Computed values

Crystal & Case & Theory & Remark & E$_{B}$(Si 2p3/2) (adsorbate-free surface E$_{vac}$ = 0, calibrated to one experimental line) [eV] & Silicon 2p3/2 core-electron binding energy shift (ΔCEBE) from the same level in the substrate [eV] \\
\hline
bare Si(100), with buckled dimers (p(2×2)) & surface Si atom (bonded to 3 Si, and to C of the adsorbate; 0.5 Å below the adsorbate-free surface's top heavy atom) beside reacted Mo(CO)6 (split into C5MoO5 (on Si) and CO (on Si)), coverage 0.85 per nm² & HSE06 ΔSCF on r2SCAN+rVV10 geometries & its lab check passed, but had no case like this; other products may be lower & 105.35 & 1.06 \\
dried amorphous SiO2, with strained, exposed Si and 1.4 free OH per nm² & surface Si atom (bonded to 3 O, and to O of the adsorbate; 1.3 Å below the adsorbate-free surface's top heavy atom) beside reacted AlMe2(OiPr) (inserted into a surface Si-O bond), coverage 0.69 per nm² & PBEsol ΔSCF on r2SCAN+rVV10 geometries & its lab check passed, but had no case like this; one small patch, and a learned potential made the glass; the surface is metastable, as it has a lower form; other products may be lower & 109.14 & 0.57 \\